Calculated properties

Ti₂Se [P6₃/mmc] by r2SCAN -> lowest zone-centre optic mode frequency (negative when imaginary) 99.18 1/cm
Ta₄N₃ [I4/mmm], under uniaxial strain of +2.4% in the [001] direction by r2SCAN -> lowest zone-centre optic mode frequency (negative when imaginary) -35.56 1/cm